DFT results

Q: What does r²SCAN give for Y8CP3Se3 (R-3m)?
A: The density of states at the Fermi energy is 0.44 per eV per atom.